Calculated properties

* VAlBi (space group P3112), (0001) surface, 7.2 Å film: DFT (PBE) magnetization M 0.67 μ_B/atom
* hexagonal Y$_{4}$As$_{2}$S$_{3}$ (space group P$\bar{6}$m2, hexagonal): DFT (PBE) volume 25.5 Å³ per atom
* Pb2ZrTiO6 (space group P4/mmm): PBEsol+U harmonic average of the effective mass of holes over crystal directions 0.431 m₀
* Pb5S2Se3 (space group C2/m), (110) surface, 8.2 Å film: DFT-LDA ionization potential 4.76 eV
* cubic LaBi$_{3}$Al$_{4}$O$_{12}$ (space group Im$\bar{3}$m, cubic): DFT-LDA (remark: doubtful: it includes the strain energy of another functional's geometry) mixing energy relative to LaAlO$_{3}$ and BiAlO$_{3}$ in the Pm$\bar{3}$m structure -2.708 meV atom⁻¹
* tetragonal ordered Hf$_{0.5}$Zr$_{0.5}$O$_{2}$ (space group I4$_{1}$/a, tetragonal), Zr$_{i}^{×}$, 24-atom cell: HSE06@PBE calculated maximum bandgap in the neighbourhood of the Fermi energy 3.475 eV, calculated highest occupied to lowest unoccupied eigenvalue gap 1.391 eV
* Co3Pd4 (space group C2/m), (100) surface, 5.2 Å film: DFT-LDA electronic density of states near the Fermi level (within about 0.2 eV) 1.274 states/eV per atom, spin polarization near the Fermi level -77.85 %, maximum atom-resolved spin moment 1.936 Bohr magnetons
* orthorhombic HfGe$_{3}$O$_{8}$ (space group Cmmm, orthorhombic), N$_{O}$ (site 1 of 3), 12.5% N: TASK total spin moment m$_{s}$ of the cell 1 Bohr magnetons, maximum atom-resolved spin moment 0.390 Bohr magnetons
* Si3CGe2 (space group P3m1), P substituting for Ge (site 2 of 2), 25% P: DFT (PBE) electronic density of states near the Fermi level (within about 0.4 eV) 0.264 states/eV per atom
* trigonal Zr$_{4}$Al$_{2}$CN (space group P$\bar{3}$m1, trigonal): DFT (PBEsol) lattice parameter a 3.263 Å, cell parameter along the c axis 14.36 Å
* GaSbTe3 (space group R3m): r2SCAN meta-GGA electronic density of states near the Fermi level (within about 0.2 eV) 0.266 states/eV per atom
* orthorhombic MgZn$_{2}$O$_{3}$ (010) surface (space group Imm2, orthorhombic), 14.5 Å film: r2SCAN meta-GGA ionization potential 6.30 eV